Computed values

We ran DFT-r2SCAN on a neutral silicon-on-lithium antisite defect in Li2O4SiSr in I-42m, #121 (cell size N_atoms = 32) and found that its computed widest gap near the Fermi level is 1.647 eV and its computed gap between filled and empty levels is 1.647 eV.
We ran DFT-r2SCAN on Sn substituting for In (site 3 of 5) in In5N3P2 in Cm (1 in 15) and found that its density of states within about 0.4 eV of the Fermi level is 0.070 states/eV per atom.